At the rev-vdW-DF2 level, a bilayer of GaSe-type In2SeTe (Se-In-In-Te from the bottom) in AbbA AbbA stacking (stacking written from the bottom layer up, anion sites capitalized) (remark: not checked against measurements; sensitive to the choice of valence shells) shows an E_rel (reference: AbbA BccB stacking) of 101.80 meV per unit cell and a perpendicular distance between facing atomic planes of neighbouring layers of 3.941 angstrom.